DFT results

Zinc-site phosphorus (P$_{Zn}$) in ZnSe (zinc selenide) (under the most favourable growth conditions for the dopant, Δμ_P = 0 eV and Δμ_Zn = -1.5 eV relative to the elemental phases) was studied in r2SCAN with HSE06 band edges (remark: an unsure finite-size correction; not checked against measurements), where its formation energy with Fermi level at valence band top (charge +3) equals 0.45 eV.
Within rev-vdW-DF2, CpH adsorbed on Ni/Si-terminated NiSi(010) (axes b < a < c) is found to have a zero-point energy change on adsorption of 0.06 eV, a net Bader charge on the adsorbate of -1.23 e, a work function change on adsorption (one adsorbate per 1.16 nm²) of -0.61 eV and a highest harmonic wavenumber of the adsorbate of 3089 cm-1.
A surface Ir atom (bonded to 12 Ir; 3.4 Å below the surface's top heavy atom; one of 16 alike) of Ir(111)-(2×2) with 0.25 ML of O in fcc sites was studied in RPBE ΔSCF on r2SCAN+rVV10 geometries, where its core-level Ir 4f7/2 binding energy (from the Fermi level, calibrated to one measured line) equals 60.88 eV and its core-level Ir 4f7/2 binding-energy shift (relative to the substrate's own line) equals 0.07 eV.
Tetraisopropoxohafnium adsorbed on a full inhibitor layer of butanethiol (bound by BuSH → C4H9S* + ½ H2; 5.7 per nm²), less one molecule per cell, on bare ruthenium(0001) (10 Pa gas pressure, 1.57 nm² cell) was studied in transition-state theory on rev-vdW-DF2//r2SCAN+rVV10 (remark: not checked against measurements; with estimated vibrations), where its log10 of the equilibrium fractional coverage by the intact molecule, ignoring reactions (250 °C) equals -8.7.
a-In-Ga-Zn-O (In:Ga:Zn = 1:3:6) containing an F_i defect (at a site where it rests at charge -1 as a fluoride ion, with F bonded to Zn at 2.07 Å, Ga at 2.17 Å, In at 2.26 Å, Zn at 2.27 Å, Fermi level at the conduction band minimum, against ½F2) was studied in HISS (remark: a learned potential made the glass; not checked against measurements; one site in one model), where its formation energy (charge -1) equals -3.83 eV.
MoO(OH) on β-Mo$_2$N(001) with both Mo and N atoms in the terminating layer was studied in optB88-vdW//rev-vdW-DF2 (remark: the same calculation in rev-vdW-DF2 missed its lab check), where its formation energy (against Mo(s), H2O(g) and H2(g)) equals -2.21 eV.
the reaction TiCpCl* → Ti(Cp)* + Cl* on Al-terminated Al3Ti(110) was studied in harmonic transition-state theory on optB88-vdW//rev-vdW-DF2 (remark: the same calculation in rev-vdW-DF2 missed its lab check on barriers), where its log10 of the forward rate constant in s⁻¹ (200 °C) equals 9.0, its log10 of the forward rate constant in s⁻¹ (300 °C) equals 9.7, its log10 of the forward rate constant in s⁻¹ (400 °C) equals 10.2 and its log10 of the backward rate constant in s⁻¹ (300 °C, per site at unit coverages) equals 10.4.
Within rev-vdW-DF2, Mo(110) with one top-layer Mo atom replaced by Pd is found to have a height of Pd above the clean surface's top atoms of 0.05 Å, a displacement of Pd from the lattice site of 0.05 Å, a distance from Pd to the nearest Mo of 2.73 Å, a Bader charge of Pd of -0.77 e and a largest displacement of a host atom of 0.10 Å.
The reaction [C6H6N]* + MoO2Cl2 → Cl* + [C6H6N]MoO2Cl at a full inhibitor layer of aniline (bound by aniline + OH* → C6H6N* + H2O; 4.5 per nm²) on a-Al$_2$O$_3$ with an OH site density of 7.2 sites/nm² (in-plane cell area 1.11 nm²) was studied in rev-vdW-DF2//r2SCAN+rVV10 (remark: not checked against measurements; from a constrained structure, not a true saddle; one patch of a glass that a learned potential made; the constraint may raise the top; the slab has a lower form), where its transition-state energy (relative to the separated reactants) equals 1.22 eV and its activation barrier (from the adsorbed state) equals 1.48 eV.
S substituting for Si at the metastable form of the coincidence interface of C54 TiSi2(001) with N-terminated wurtzite AlN(000-1) (one solute atom per 0.79 nm², matched at 4:9 surface cells, rotated by 0.1°, AlN strained by 2.5% and 1.9%, with a the shortest axis and c the longest) was studied in r²SCAN (remark: this method missed its lab check; an idealized interface, with no sites tried inside the AlN; the clean interface may be only metastable; the conductor would break within itself first), where its Rice-Wang change in the work of separation per solute atom (negative if embrittling) (solute on the TiSi2 fracture surface) equals -1.73 eV and its change in the work of separation per area (solute on the TiSi2 fracture surface) equals -0.35 J/m².
Within optB88-vdW//r2SCAN+rVV10, the reaction N-H* + HfCl4 → N-HfCl3* + HCl at a full inhibitor layer of 1,2,4-triazole (bound by triazole + NH2* → C2H2N3* + NH3; 3.4 per nm²) on amorphous Si3N4 with 4.3 NH2 and 4.3 NH per nm² (1.16 nm² cell) (remark: not checked against measurements; its edge-sharing tetrahedra may be unusually reactive; one patch of a glass that a learned potential made; the slab has a lower form) is found to have a transition-state energy (relative to the separated reactants) of 0.40 eV, an activation barrier (from the adsorbed state) of 1.94 eV, a shift of the transition-state energy by the inhibitor (inhibited less uninhibited surface, each at its best site) of 1.62 eV, a reaction energy (from the separated reactants to the adsorbed products) of -0.12 eV and a reaction energy (from the separated reactants to the separated products) of 0.27 eV.
Within r2SCAN ΔSCF on r2SCAN+rVV10 geometries, an O atom (in OS; bonded to S, and to Si of the surface) of reacted SOCl2 (split into OS (on Co and Si) and 2 × Cl (on Co and Si)) on bare CoSi2(111), ending in a Si-Co-Si trilayer (coverage 0.91 per nm²) (remark: its lab check passed, but had no case like this; other products may be lower) is found to have a core-level O 1s binding energy (from the Fermi level, calibrated to one measured line) of 530.84 eV.